Within a learned potential, on a structure that the potential relaxed and DFT didn't, Li5AsO (Pnma) is found to have a volume after relaxation with a machine-learning interatomic potential instead of DFT of 12.06 Å³/atom, a ΔEf with both energy and relaxation from an ML potential instead of DFT of -1.335 eV/atom and a MLP-predicted formation energy with respect to competing phases for a structure relaxed by the MLP only, without DFT of 34 meV atom⁻¹.
Within DFT-r2SCAN, the (100) surface of MgSc2WO4N2 (P1) is found to have a surface energy γ of 1.5 J m⁻².
The (10-13) face of Mg3NiAlMo6N12 (P312) was studied in DFT-r2SCAN, where its surface energy γ equals 2.4 J m⁻².
Mn(SO4)F (P-1) was studied in r2SCAN+U, where its enthalpy of formation equals -1.9 eV/atom.